tetragonal YMn2SiP in I4mm
functional: r²SCAN+rVV10
mean atomic volume: 14.9 Å^3/atom

cubic Li3Ga in Fm-3m
functional: HSEsol
mean atomic volume: 15.7 Å^3/atom